## FeB2 in No. 191, at the lattice parameters of AlB2
DFT-LDA results
density of states N(E) averaged over approximately EF ± 0.2 eV: 0.915 states/eV per atom
mean Fermi velocity ⟨vF⟩: 2.347 10⁵ m/s
spin polarisation near the Fermi level: -14.55 %
maximum atom-resolved spin moment: 1.988 μB

## TlKS in Pnma
DD-PBE0 results
computed electronic band gap: 2.17 eV